Simulation summary

With DFT (r2SCAN), we obtain for HfZrSi2O8 (Pm) an average distance from the Si site to its 5 nearest neighbors of 1.732 Å.

With DFT (PBEsol), we obtain for ZrSi<sub>3</sub>O<sub>8</sub> (Pm, No. 6) an average distance from the Si site to its 5 nearest neighbors of 1.737 Å.

With DFT (PBE), we obtain for HfSiO4 (P21/m) an average distance from the Si site to its 5 nearest neighbors of 1.749 Å.